r²SCAN+rVV10 run on MgHg₂Cd₈RuS₁₂ (P1) finished: K_0 = 63 GPa
HSE06 run on BeSiN₂ (Pna2₁) finished: theoretical minimum direct band gap = 6.85 eV